Simulation summary

With DFT-PBEsol, we obtain for the polar Pca2₁ phase of HfO₂ with 12.5 cat.% Sc and 6.25 cat.% W (no applied stress, one SQS realization with cell contents Hf₂₆Sc₄W₂O₆₄) (remark: not checked against measurements) a Hill-averaged bulk modulus of 194 GPa and a shear modulus G (VRH) of 104 GPa. Calculations on the band of the skeletal bend at N bonded to two C and Hf (mixed with the skeletal bend at Hf bonded to three N and two O; bend of OH bonded to Hf and Si; the 3rd highest in wavenumber of 3 such; one mode per cell) at the reacting site after the step O-H* + Hf(NEt2)4 → O-Hf(NEt2)3* + HNEt2 on OH-terminated α-cristobalite SiO₂(101) with 4.9 single Si-OH groups per nm² (1.6 nm² per periodic cell) with DFT-PBEsol (remark: not checked against measurements; the product may have lower forms; rough, from few k-points) yield an infrared intensity per cell, sum of the two in-plane polarizations of 23 km/mol. Calculations on the gas-phase proton-transfer reaction TaI₅ + CH₃CH₂OH → Ta(CH₃CH₂O)I₄ + HI with r²SCAN-D4//ωB97X-D3(BJ) (remark: the same calculation in ωB97M-V missed its lab check on activation energies) yield a Δ‡H at 298 K (singlet PES, referenced to separated reactants) of -16.9 kJ/mol. Calculations on a Ga atom (with a share of the trapped electrons; neighbours O at 1.85, 1.94 and 1.99 Å; nearest metal Ga at 2.38 Å; 2.45 Å from the defect) at interstitial H (charge -1; as a hydroxyl; nearest metals Ga at 2.4 Å, Zn at 2.5 Å, Ga at 2.7 Å, Zn at 2.8 Å and Ga at 2.9 Å) in non-crystalline Ga-Zn oxide of metal composition Ga:Zn = 2:1 with DFT (r2SCAN) (remark: a learned potential made the glass; metals trap two of the electrons; includes a lasting rearrangement of the glass) yield an additional s electron count in the atom's sphere compared with its defect-free value of 0.14. Calculations on Hg on the Al site in AlN (charge 0, spin 1/2, about C3v symmetry, nucleus: Al with 4 N at 1.89 to 1.90 Å, 2.78 Å from the atom with the most spin) with r²SCAN on HSE06 geometries yield a quadrupole coupling constant CQ(²⁷Al) of 1.60 MHz and a site spin magnetisation (Voronoi-cell integration) of -0.002 electrons. Calculations on a defect pair of Li on the Ga site and Al on the Ga site in GaN (net magnetization 2 μB (q = 0), 1 μB (q = -1)) with DD-r²SCAN yield an ε(0/-1) − Ev of 0.88 eV and an Ec − ε(0/-1) of 2.81 eV. Calculations on H₂O* + O* -> 2 OH* on Rh(211), O precoverage 7.5 per nm² (slab cell with a surface area of 1.07 nm²) with rev-vdW-DF2 (remark: the layer rearranges into a higher form than its reference, and a lower one may exist) yield an O–H distance in the transition state, breaking bond of 1.30 Å, a length of the forming H-O bond in the transition state of 1.15 Å, a magnitude of the TS imaginary frequency with the slab atoms held fixed of 590 cm-1, a net Bader charge of the adsorbate at the transition state of -0.75 e and a change in forward activation energy on including zero-point energy of -0.10 eV. With optB88-vdW//rev-vdW-DF2, we obtain for the reaction H2O2* → 2 OH* on Ir(111) precovered with 7.8 CO per nm² (1.03 nm² cell) (remark: the same calculation in rev-vdW-DF2 missed its lab check on clean surfaces' barriers; the layer rearranges into a higher form than its reference, and a lower one may exist) a forward activation barrier from the adsorbed reactant of 0.09 eV and an activation barrier for the back reaction starting from separately adsorbed products of 2.25 eV. Calculations on a defect pair of H at an interstitial site and Ag on the Zn site in cubic SZn (minimum-energy configuration at every charge state) with hybrid DFT (HSE06) (remark: not checked against measurements) yield a change in defect formation energy at -1.5% volumetric strain under hydrostatic deformation, charge state 0 of 114 meV, a change in defect formation energy at +1.5% volumetric strain under hydrostatic deformation, charge state 0 of -112 meV, a ΔEf at -2% biaxial strain in the (001) plane, lowest-energy defect orientation, q = 0 of 113 meV, a ΔEf at +2% biaxial strain in the (001) plane, lowest-energy defect orientation, q = 0 of -132 meV, a change in defect formation energy at -1% strain under uniaxial stress along [110] for charge state 0, most favorable orientation of 26 meV and a change in defect formation energy at +1% strain under uniaxial stress along [110] for charge state 0, most favorable orientation of -35 meV. With optB88-vdW//rev-vdW-DF2, we obtain for the reaction AlH(CH3)2* → AlH(CH3)* + CH3* on Al-terminated γ-TiAl(110) precovered with 3.7 CH3CH(CH3)O per nm² (1.37 nm² cell) (remark: the same calculation in rev-vdW-DF2 missed its lab check on clean surfaces' barriers; the layer rearranges into a higher form than its reference, and a lower one may exist; the search may have missed a lower arrangement of the layer; the barrier may be far too high, as the top wasn't joined to the reactant; any barrier to entering the layer is left out; no saddle, as the path falls straight to the products; further bonds break past the saddle) a barrier along the proposed path, relative to the gas-phase reactant of -0.62 eV. Calculations on a defect pair of substitutional N and substitutional As in C [Fd3̄m] (charge +1, spin 1/2, about Cs symmetry, nucleus: C with 4 C at 1.49 to 1.55 Å, 1.49 Å from the atom with the most spin) with hybrid DFT (HSE06) yield an isotropic HFCC for ¹³C of -17.3 MHz, an axial component b of the carbon-13 hyperfine tensor (A∥ = a + 2b) of 0.73 MHz, a site spin magnetisation (Voronoi-cell integration) of -0.007 electrons, a site-projected net spin of s character (PAW sphere) of -0.003 electrons and a Np↑ − Np↓ in the atom's PAW sphere of -0.016 electrons. With binary-encounter-Bethe (BEB) theory on G0W0 levels//ωB97X-D3(BJ), we obtain for gaseous As(NH2)(NHtBu)2 (name: aminobis(tert-butylamino)arsine) (remark: not checked against measurements) a total electron-impact ionization cross section at 50 eV of 34.1 Å², a total electron-impact ionization cross section at 70 eV of 35.9 Å², a total electron-impact ionization cross section at 100 eV of 34.7 Å², a total electron-impact ionization cross section at 200 eV of 27.3 Å², a total electron-impact ionization cross section at 500 eV of 15.8 Å² and a total electron-impact ionization cross section at 1000 eV of 9.56 Å². With r²SCAN on r²SCAN+rVV10 geometries, we obtain for the reaction Se-Se + H2 → Se-H + H-Se of one molecule with one Se-Se bond in amorphous As₂Se₃ network (one 2.36 Å bond taken as representative, with the attacked Se bonded to 1 Se and 1 As and the leaving Se bonded to 1 Se and 1 As at an angle of 108° to the bond) (remark: barely checked against measurements; a learned potential made the glass; other bonds change too; probably about 0.2 eV too low, to judge by coupled cluster on molecules) an ETS (vs. free gas + empty glass) of 1.59 eV and an activation energy relative to the molecule's lowest-energy state next to the bond of 0.96 eV. With ωB97X-D3(BJ), we obtain for the reactant complex of the gas-phase ligand exchange YCp3 + AlH3 → YHCp2 + AlH2Cp (singlet state) a d(Al–C) for the bond formed by the reaction of 2.33 Å and a bond order (Mayer) of the Al–C bond formed on going from reactants to products of 0.38. Calculations on the O atom (of those within 4 Å) whose 1s level changes most at an O vacancy (charge 0) in non-crystalline In–Ga–Zn oxide with [In]:[Ga]:[Zn] = 5:1:3 with LAK with a full core hole on r²SCAN geometries (remark: such values missed their lab check; a learned potential made the glass; some sites may ionize in a larger cell; some sites aren't minima in HSE06) yield a mean of 21 site-resolved O K-edge NEXAFS onsets (threshold of 0.25 Mb, spectra broadened by 1 eV and calibrated to the experimental peak of ZnO) of 531.53 eV, an onset energy E_onset of the O K absorption edge at 0.25 Mb (smallest of 21 site values, 1 eV broadening, calibrated against the measured ZnO peak) of 530.65 eV, an upper end of the range of oxygen K-edge onsets across 21 sites (defined at 0.25 Mb, 1 eV spectral broadening, energy axis calibrated with the measured ZnO peak) of 532.44 eV, an O K-edge NEXAFS onset scatter (1σ, N = 21 sites) of 0.44 eV, a site-averaged oxygen K-edge X-ray absorption onset for the 6 atoms bound to 2 indium and 1 gallium (taken at 0.25 Mb after 1 eV broadening and calibration to the experimental peak of ZnO) of 531.68 eV and a site-averaged oxygen K-edge X-ray absorption onset for the 5 atoms bound to 3 indium and 1 zinc (taken at 0.25 Mb after 1 eV broadening and calibration to the experimental peak of ZnO) of 531.01 eV. Calculations on Ar at the coincidence interface of Cu(111) with Ru(0001) (one solute atom per 0.72 nm², matched at 13:12 surface cells, rotated by 16.1°, Ru strained by -2.7% and -2.7%) with RPBE (remark: not checked against measurements; an idealized interface, with no sites tried inside the Ru) yield a segregation energy at the most stable site, relative to a substitutional site in bulk Cu (negative = favorable segregation) of -0.48 eV. With r²SCAN molecular dynamics, we obtain for the recoil ejection of HfF from the surface of bare a-HfO₂ modified by 2:1 F-for-O replacement (7.5/nm²) (outward-normal kick to HfF (1× Hf-O, 5× Hf-F surface bonds, Hf at −2.21 Å relative to the highest atom), 1.19 nm² cell area, 0 K, one trajectory, 15.19 eV recoil) (remark: may be off, as the trajectory didn't conserve energy well; a learned potential made the glass) an ejection angle from the surface normal as the HfF₅ clears the surface of 9 °, a lateral KE of the ejected HfF₅ as it comes clear of 0.12 eV, a rovibrational kinetic energy of HfF₅ as it clears the surface of 0.67 eV, an instantaneous kinetic energy of the substrate atoms as the HfF₅ breaks clear of 1.62 eV and a maximum slab-atom displacement d_max as the HfF₅ clears the surface of 1.25 Å. Calculations on cubic ZnS (F-43m) with Al on 3.12% of the Zn sites (8.0×10²⁰ cm⁻³) (periodic array of neutral dopants, at the undoped r2SCAN lattice, no spin-orbit coupling) with HSE06 on r²SCAN geometries (remark: not checked against measurements; the Fermi level is uncertain; the sampled k-points may miss some valleys) yield an EF − EC of 1.048 eV. Calculations on an O atom (neighbours Zn at 1.92 Å (which has 4 O), Zn at 2.13 Å (5 O), In at 2.19 Å (6 O), In at 2.24 Å (5 O)) in amorphous In-Zn oxide (In:Zn = 1:2) (defect-free, quenched sample 4) with LAK ΔSCF on r²SCAN geometries (remark: not checked against measurements; a learned potential made the glass) yield a XPS chemical shift ΔEb of the O 1s level relative to its mean in the defect-free film of 0.06 eV. With r²SCAN+rVV10, we obtain for an F atom (bonded to Si of the surface) of reacted XeF2 (split into Xe (with no bond to the surface), F (on Ge) and F (on Si)) on Si₀.₅Ge₀.₅(100) with every Si–Ge dimer saturated by OH (on Si) and H (on Ge), adjacent dimers in a row oppositely oriented (0.82 nm⁻² coverage) (remark: one random arrangement of the alloy; other products may be lower) a distance from adsorbate F to the bonded surface Si atom of 1.61 Å and a height above the topmost non-hydrogen atom of the adsorbate-free surface of -0.5 Å. With hybrid DFT (HSE06), we obtain for La/P co-doped tetragonal Hf₀.₅Zr₀.₅O₂ (P42/nmc) with 3.12% La and 3.12% P on the cation sites (no applied stress, one SQS realization with cell contents Hf₁₅Zr₁₅LaPO₆₄) (remark: not checked against measurements; the tetragonal cell is distorted, and is tetragonal only on average) a shortest pseudocubic lattice parameter of 5.090 Å, an intermediate pseudocubic lattice parameter of 5.093 Å and a longest cell edge in the pseudocubic setting of 5.217 Å. With PBE0-D3(BJ)//ωB97X-D3(BJ), we obtain for the gas-phase dissociative electron attachment e⁻ + SePhCl → SePh + Cl⁻ (remark: not checked against measurements) a 0 K thermochemical limit for the reaction of -1.02 eV. With rev-vdW-DF2, we obtain for an adlayer of atomic F on Al/Cu-terminated η2-CuAl(001) (axes b < c < a) (1.23 nm² cell) (remark: not checked against measurements) an adsorbate formation energy averaged over the layer, 0.8 nm⁻², with the chemical potential set by F₂(g) of -4.63 eV, an adsorbate formation energy averaged over the layer, 2.4 nm⁻², with the chemical potential set by F₂(g) of -4.56 eV and an adsorbate formation energy averaged over the layer, 4.1 nm⁻², with the chemical potential set by F₂(g) of -4.48 eV. With hybrid DFT (HSE06), we obtain for interstitial oxygen close to the interface of o-HfO₂(100) with amorphous SiO₂ (4.8 Å inside a-SiO₂ from interface 1, Si coordination number 2 (q = 0) and 2 (q = -2)) (remark: one site in one model; a metastable level; the defect moves or rebonds away from this site; its depth differs with its charge; this method missed its lab check) a trap level Et(0/-1) referenced to EV of orthorhombic HfO₂ of 3.20 eV, an E_CBM(orthorhombic HfO₂) − ε(0/-1) of 2.83 eV, a (0/-1) charge transition level above the VBM of amorphous SiO₂ of 3.72 eV, an EC − Et (0/-1, a-SiO₂) of 3.75 eV, a trap level Et(-1/-2) referenced to EV of orthorhombic HfO₂ of 2.54 eV and an E_CBM(orthorhombic HfO₂) − ε(-1/-2) of 3.49 eV. Calculations on a Zn atom (bonded to 4 O; 2.75 Å from the defect) at interstitial H (charge +1; as a hydroxyl; nearest metals In at 2.6 Å, In at 2.6 Å, In at 2.7 Å, Zn at 2.8 Å and Zn at 2.9 Å) in amorphous In-Zn oxide (In:Zn = 2:1) with HSE06 on r²SCAN geometries (remark: such values missed their lab check; a learned potential made the glass) yield a nuclear quadrupole coupling constant C_Q of ⁶⁷Zn of 20.3 MHz. With RPBE on rescaled r²SCAN geometries, we obtain for P bound to the Nb vacancy in NbSi₂ [P6₂22] (P in V_Nb (4 Nb, 9 Si nearby), displaced host Si, solution energy with vacancy formation, μ_P from P2(g), μ_Nb = elemental Nb) (remark: not checked against measurements) a solution energy E_sol excluding zero-point energy of 3.58 eV and a solution energy including r2SCAN zero-point energy of 3.61 eV. Calculations on the gas-phase dissociative ionization e⁻ + VCl3(NMe2) → VCl2(NMe2) + Cl⁺ + 2 e⁻ with CCSD(T)//ωB97X-D3(BJ) (remark: not checked against measurements; some of this molecule's thresholds have a large triples correction; spin-contaminated) yield a 0 K thermochemical limit for the reaction of 16.44 eV. With RPBE ΔSCF on r²SCAN+rVV10 geometries, we obtain for an O atom (bonded to H and C; donating an H bond to O) of intact adsorbed acetylacetone (enol) on bare Pt(111) surface (0.94 nm⁻² coverage) (remark: not checked against measurements) a core-level O 1s binding-energy shift (relative to O bonded to H and C in gaseous Hacac, after adding the adsorbate-free surface's work function) of -0.87 eV. With RPBE//rev-vdW-DF2, we obtain for the reaction Ru(tmm)(CO)2* → Ru(CO)2* + tmm* on Al/Ru-terminated RuAl(110) (tmm: trimethylenemethane) a forward activation barrier from the adsorbed reactant of 0.42 eV. With LAK on r²SCAN geometries, we obtain for a Ga atom (bonded to 4 O; 3.89 Å from the defect) at an O vacancy (charge 0; the missing O was bonded to 1 In and 2 Ga; nearest metals Ga at 1.6 Å, In at 1.7 Å, Ga at 1.9 Å, Ga at 3.0 Å and Ga at 3.4 Å) in amorphous In-Ga oxide (In:Ga = 1:2) (remark: such values missed their lab check; a learned potential made the glass; the sign means little, as η is near 1) a ⁷¹Ga NMR quadrupolar coupling parameter C_Q of -15.5 MHz. Calculations on gaseous Nb(NtBu)F2 (name: (tert-butylimido)difluoroniobium) with G0W0@ωB97X-D3(BJ)//ωB97X-D3(BJ) (remark: not checked against measurements) yield an EB of occupied level 7 (numbered from the HOMO, degenerate levels grouped) of 14.1 eV, an EB of occupied level 8 (numbered from the HOMO, degenerate levels grouped) of 14.3 eV, an EB of occupied level 9 (numbered from the HOMO, degenerate levels grouped) of 14.5 eV, an EB of occupied level 10 (numbered from the HOMO, degenerate levels grouped) of 14.8 eV, an EB of occupied level 11 (numbered from the HOMO, degenerate levels grouped) of 15.3 eV and an EB of occupied level 12 (numbered from the HOMO, degenerate levels grouped) of 15.4 eV. With harmonic transition-state theory on RPBE//rev-vdW-DF2, we obtain for CH₃N(CH₃)CH₂CH₂NCH₃* → CH₃N(CH₃)CH₂CH₂NCH₂* + H* on the Al-terminated NiAl(100) surface (remark: the barrier may be too low, as DFT didn't follow the whole path) a lg(k_fwd/s⁻¹) at 200 °C of 4.8, a lg(k_fwd/s⁻¹) at 300 °C of 6.2, a lg(k_fwd/s⁻¹) at 400 °C of 7.3 and a log₁₀(k_−1/s⁻¹), reverse step, per site with θ = 1 for each reacting adsorbate, T = 300 °C of 2.1.